First-principles data

O-doped Σ9 (114)[11̄0] symmetric tilt grain boundary of fcc Ir, 1.25 nm² per solute atom by GGA-PBEsol (remark: the same calculation in r2SCAN missed its lab check) -> segregation energy at the preferred site with respect to the substitutional position in bulk Ir (negative = exothermic) -1.55 eV
amorphous indium gallium oxide with an atomic In:Ga ratio of 3:1, Ga atom (bonded to 4 O; 3.44 Å from the defect) at an O vacancy holding two H (charge +2; as one H on metal and a hydroxyl; the missing O was bonded to 2 In and 2 Ga; nearest metals Ga at 2.0 Å, In at 2.2 Å, Ga at 2.2 Å, In at 2.7 Å and Ga at 3.4 Å) by LAK on r2SCAN geometries (remark: such values missed their lab check; a learned potential made the glass; the sign means little, as η is near 1) -> gallium-71 quadrupolar coupling C_Q -14.4 MHz